DFT results

rhombohedral ordered Ga0.5Al0.5Sb [R3m] by DFT (LDA) → length of lattice vector a 4.311 Å, c 21.11 Å
tetragonal Mo5Ta [P4/mmm] by DFT (PBEsol) → length of lattice vector a 3.153 Å, c 9.471 Å, ρ_calc 11.65 g/cm³, mean distance to the closest neighbouring atom 2.721 Å, average distance from Ta to its 8 nearest neighbors 2.761 Å
monoclinic Ag3Ni2 [C2/m] by DFT (PBEsol) → length of lattice vector a 9.284 Å, unit-cell edge length b 2.748 Å, c 6.763 Å, ρ_calc 10.38 g/cm³, mean distance to the closest neighbouring atom 2.531 Å, lattice parameter β (conventional cell) 125.1 degrees
rhombohedral ordered Sc0.75In0.25N [R-3m], Ge incorporated on the In sublattice, substituted fraction x = 1/4 by DFT (PBEsol) → length of lattice vector a 3.183 Å, c 30.94 Å, avg. dopant–NN distance (6 neighbors) 2.134 Å, volume change per atom -1.968 %
Sn2S3Se [Imm2], Al substituting for Sn (next to 5 S and 1 Se), 25% Al by DFT (PBEsol) → length of lattice vector a 6.978 Å, unit-cell edge length b 7.546 Å, c 10.28 Å, avg. dopant–NN distance (6 neighbors) 2.453 Å, volume change per atom -5.551 %
monoclinic Al4AsP2Sb [Pm], Si incorporated on the P sublattice (site 2 of 2), doped with 12.5% silicon by DFT (PBE) → length of lattice vector a 7.069 Å, unit-cell edge length b 4.044 Å, c 7.099 Å, avg. dopant–NN distance (4 neighbors) 2.476 Å, volume change per atom 0.512 %
orthorhombic BaO6SrZr2 [Imm2], F incorporated on the O sublattice (site 3 of 3), doped with 8.33% fluorine by DFT (r2SCAN) → length of lattice vector a 5.912 Å, unit-cell edge length b 8.359 Å, c 5.898 Å, avg. dopant–NN distance (2 neighbors) 2.217 Å, volume change per atom 1.008 %
triclinic MnNaO2 [P-1] by DFT (PBEsol) → length of lattice vector a 3.181 Å, unit-cell edge length b 5.108 Å, c 5.521 Å
hexagonal ordered Ta0.5Nb0.5N [P-6m2] by DFT (PBEsol) → length of lattice vector a 2.951 Å, c 5.537 Å, ρ_calc 12.01 g/cm³, mean distance to the closest neighbouring atom 2.193 Å, closest atom–atom distance 2.190 Å
Mg3Cd [Pm-3m] by DFT (PBEsol) → length of lattice vector a 4.403 Å, ρ_calc 3.605 g/cm³, mean distance to the closest neighbouring atom 3.114 Å, closest atom–atom distance 3.114 Å
rhombohedral LiO3Os [R-3c], Re incorporated on the Os sublattice, substituted fraction x = 1/8 by DFT (PBE) → length of lattice vector a 5.108 Å, c 13.41 Å, avg. dopant–NN distance (6 neighbors) 1.925 Å, volume change per atom -0.164 %
rhombohedral ordered Hg0.5Zn0.5Te [R3m], Ga incorporated on the Zn sublattice, substituted fraction x = 1/7 by DFT (r2SCAN) → length of lattice vector a 4.508 Å, c 22.06 Å, avg. dopant–NN distance (4 neighbors) 2.802 Å, volume change per atom 1.441 %